Q: What does G0W0 from r2SCAN give for rhombohedral Ti₃La₄O₁₂ (R-3, rhombohedral)?
A: The calculated minimum direct gap minus fundamental gap from G0W0, excluding exciton binding is 0.00 eV.

Task: estimate the G0W0 from r2SCAN result for monoclinic Ta₃HoO₉ (P2₁/m, monoclinic) (remark: 4f levels left out).
Answer: calculated minimum direct gap minus fundamental gap from G0W0, excluding exciton binding 0.12 eV

Task: estimate the G0W0 from r2SCAN result for tetragonal InCu₂BSe₄ (I-4, tetragonal).
Answer: calculated minimum direct gap minus fundamental gap from G0W0, excluding exciton binding 0.00 eV

Task: estimate the G0W0 from r2SCAN result for monoclinic AlYSe₃ (Pm, monoclinic).
Answer: calculated minimum direct gap minus fundamental gap from G0W0, excluding exciton binding 0.06 eV

Task: estimate the G0W0 from r2SCAN result for monoclinic ZnMg₄O₅ (C2/m, monoclinic).
Answer: calculated minimum direct gap minus fundamental gap from G0W0, excluding exciton binding 0.54 eV

Q: What does G0W0 from r2SCAN give for orthorhombic Ba₂Si₅N₈ (Pmn2₁, orthorhombic)?
A: The calculated minimum direct gap minus fundamental gap from G0W0, excluding exciton binding is 0.00 eV.

Task: estimate the G0W0 from r2SCAN result for monoclinic Ba(C₂H₂O₄)(C₂O₄)·2H₂O (C2/c, monoclinic).
Answer: calculated minimum direct gap minus fundamental gap from G0W0, excluding exciton binding 0.04 eV

Q: What does G0W0 from r2SCAN give for monoclinic Ba₂CN₂I₂ (C2/m, monoclinic)?
A: The calculated minimum direct gap minus fundamental gap from G0W0, excluding exciton binding is 0.18 eV.

Q: What does G0W0 from r2SCAN give for Sn₂Pr₂O₇ pyrochlore (remark: 4f levels left out)?
A: The calculated minimum direct gap minus fundamental gap from G0W0, excluding exciton binding is 0.00 eV.

Task: estimate the G0W0 from r2SCAN result for monoclinic Bi₂SrO₄ (C2/m, monoclinic).
Answer: calculated minimum direct gap minus fundamental gap from G0W0, excluding exciton binding 0.11 eV

Q: What does G0W0 from r2SCAN give for orthorhombic AlSbO₄ (Pbcn, orthorhombic)?
A: The calculated minimum direct gap minus fundamental gap from G0W0, excluding exciton binding is 0.00 eV.

Q: What does G0W0 from r2SCAN give for La2Zr2O7 (Fd-3m)?
A: The calculated minimum direct gap minus fundamental gap from G0W0, excluding exciton binding is 0.03 eV.

Q: What does G0W0 from r2SCAN give for InPS4 (I-4)?
A: The calculated minimum direct gap minus fundamental gap from G0W0, excluding exciton binding is 0.19 eV.

Task: estimate the G0W0 from r2SCAN result for rhombohedral Ti₃PtBa₄O₁₂ (R-3m, rhombohedral).
Answer: calculated minimum direct gap minus fundamental gap from G0W0, excluding exciton binding 0.13 eV

Task: estimate the G0W0 from r2SCAN result for orthorhombic SnIn₂ZnO₆ (Ibca, orthorhombic).
Answer: calculated minimum direct gap minus fundamental gap from G0W0, excluding exciton binding 0.00 eV

Task: estimate the G0W0 from r2SCAN result for tetragonal CdCa₄O₅ (I4/m, tetragonal).
Answer: calculated minimum direct gap minus fundamental gap from G0W0, excluding exciton binding 0.43 eV

Q: What does G0W0 from r2SCAN give for karrooite (Ti₂MgO₅) (Cmcm, orthorhombic)?
A: The calculated minimum direct gap minus fundamental gap from G0W0, excluding exciton binding is 0.05 eV.

Task: estimate the G0W0 from r2SCAN result for rhombohedral ZrMgO₃ (R3c, rhombohedral).
Answer: calculated minimum direct gap minus fundamental gap from G0W0, excluding exciton binding 0.01 eV

Q: What does G0W0 from r2SCAN give for rhombohedral CaSbO₃ (R3, rhombohedral)?
A: The calculated minimum direct gap minus fundamental gap from G0W0, excluding exciton binding is 0.33 eV.

Task: estimate the G0W0 from r2SCAN result for monoclinic Mo₃Na₂Te₃O₁₆ (C2, monoclinic).
Answer: calculated minimum direct gap minus fundamental gap from G0W0, excluding exciton binding 0.14 eV

Q: What does G0W0 from r2SCAN give for cubic Cs₂SCl₆ (Fm-3m, cubic)?
A: The calculated minimum direct gap minus fundamental gap from G0W0, excluding exciton binding is 0.25 eV.

Q: What does G0W0 from r2SCAN give for cubic double perovskite WMgBa₂O₆?
A: The calculated minimum direct gap minus fundamental gap from G0W0, excluding exciton binding is 0.06 eV.

Task: estimate the G0W0 from r2SCAN result for LiInSiO4 (Pnma).
Answer: calculated minimum direct gap minus fundamental gap from G0W0, excluding exciton binding 0.06 eV

Task: estimate the G0W0 from r2SCAN result for defect chalcopyrite ZnGa2Te4 (I-4).
Answer: calculated minimum direct gap minus fundamental gap from G0W0, excluding exciton binding 0.15 eV